DFT results

Task: estimate the DFT (LDA) result for Si2CO6 in C2 (at 6 GPa).
Answer: maximum distance from C to its first-shell neighbors 1.378 Å and relative volume change -6.154 %

Q: What does DFT-PBE give for Ta₅NbC₆ in Pmmm ((001)-plane biaxial strain: -1.5%)?
A: The maximum distance from C to its first-shell neighbors is 2.244 Å and the strain perpendicular to the (001) plane is 0.879 %.

Q: What does rev-vdW-DF2 give for GeSn₂C₂ in Imm2 (at 1 GPa)?
A: The maximum distance from C to its first-shell neighbors is 1.886 Å and the relative volume change is -1.646 %.

Task: estimate the DFT-PBE result for V₃Hf₂Ta₃C₈ in Pm ((100)-plane biaxial strain: +2%).
Answer: maximum distance from C to its first-shell neighbors 2.419 Å and strain perpendicular to the (100) plane -0.936 %

Q: What does DFT (r2SCAN) give for GeSiCSn in Pmm2 (at 8 GPa)?
A: The maximum distance from C to its first-shell neighbors is 1.874 Å and the relative volume change is -6.731 %.

Task: estimate the DFT-PBE result for SiGeC₁₄ in Imm2 ((001)-plane biaxial strain: +3%).
Answer: maximum distance from C to its first-shell neighbors 1.826 Å and strain perpendicular to the (001) plane -1.041 %

Task: estimate the DFT-PBE result for Nb2CN in Pmmm (+2.25% uniaxial strain along [010]).
Answer: maximum distance from C to its first-shell neighbors 2.242 Å and average transverse strain -0.567 %

Task: estimate the DFT (r2SCAN) result for SrNb2C2 in P2/m (+2% biaxial strain in the (010) plane).
Answer: maximum distance from C to its first-shell neighbors 2.176 Å and strain perpendicular to the (010) plane -1.246 %

Q: What does DFT-PBEsol give for SnSi₃C₂Ge₂ in Pmm2 ((100)-plane biaxial strain: -2.4%)?
A: The maximum distance from C to its first-shell neighbors is 2.035 Å and the strain perpendicular to the (100) plane is 2.227 %.

Task: estimate the DFT-PBEsol result for SiCO₄ in P2 ((010)-plane biaxial strain: -1.2%).
Answer: maximum distance from C to its first-shell neighbors 1.426 Å and strain perpendicular to the (010) plane 0.784 %

Task: estimate the r2SCAN+rVV10 result for GeSi₃C₄ in Pmm2 (at 1 GPa).
Answer: maximum distance from C to its first-shell neighbors 1.687 Å and relative volume change -1.719 %

Q: What does DFT-PBEsol give for TaNb2WC4 in Pmm2 (+3% biaxial strain in the (001) plane)?
A: The maximum distance from C to its first-shell neighbors is 2.293 Å and the strain perpendicular to the (001) plane is -1.844 %.

Q: What does DFT (r2SCAN) give for W₄MoC₅ in Cm (at 5 GPa)?
A: The maximum distance from C to its first-shell neighbors is 2.196 Å and the relative volume change is -1.232 %.

Task: estimate the DFT-PBEsol result for CSi₇ in Cm ((001)-plane biaxial strain: -1.5%).
Answer: maximum distance from C to its first-shell neighbors 2.058 Å and strain perpendicular to the (001) plane 1.104 %

Task: estimate the DFT-PBE result for Si₈GeCSn₆ in Cm (+0.8% uniaxial deformation along [001]).
Answer: maximum distance from C to its first-shell neighbors 2.354 Å and average transverse strain -0.266 %

Task: estimate the DFT-PBEsol result for monoclinic Nb6C5 in C2/m (-2.4% biaxial strain in the (001) plane).
Answer: maximum distance from C to its first-shell neighbors 2.221 Å and strain perpendicular to the (001) plane 1.690 %

Task: estimate the DFT-PBEsol result for Nb4CN3 in Imm2 (+1.2% uniaxial strain along [010]).
Answer: maximum distance from C to its first-shell neighbors 2.228 Å and average transverse strain -0.200 %

Task: estimate the DFT (r2SCAN) result for HfTa2NbC4 in Cm (-1.5% biaxial strain in the (001) plane).
Answer: maximum distance from C to its first-shell neighbors 2.283 Å and strain perpendicular to the (001) plane 0.808 %

Q: What does DFT-PBEsol give for HfZr₂Nb₂C₂N₃ in Imm2 (+2.4% uniaxial deformation along [100])?
A: The maximum distance from C to its first-shell neighbors is 2.329 Å and the average transverse strain is -0.564 %.

Q: What does DFT-PBE give for BC₂N in Pmm2 (+4.5% uniaxial deformation along [010])?
A: The maximum distance from C to its first-shell neighbors is 1.629 Å and the average transverse strain is -0.332 %.

Task: estimate the DFT (r2SCAN) result for Ta7NbC2N2 in Pm (-1.2% biaxial strain in the (010) plane).
Answer: maximum distance from C to its first-shell neighbors 2.181 Å and strain perpendicular to the (010) plane 0.900 %

Q: What does DFT-PBEsol give for Si2CGe in Cm (-2.4% biaxial strain in the (010) plane)?
A: The maximum distance from C to its first-shell neighbors is 2.079 Å and the strain perpendicular to the (010) plane is 2.233 %.

Q: What does DFT-PBEsol give for ScNi₆C₂Te₂ in Pm ((100)-plane biaxial strain: +2.4%)?
A: The maximum distance from C to its first-shell neighbors is 1.996 Å and the strain perpendicular to the (100) plane is -1.905 %.

Task: estimate the DFT-PBE result for Hf₂Ti₂CN₃ in Pmm2 ((010)-plane biaxial strain: +3%).
Answer: maximum distance from C to its first-shell neighbors 2.305 Å and strain perpendicular to the (010) plane -1.357 %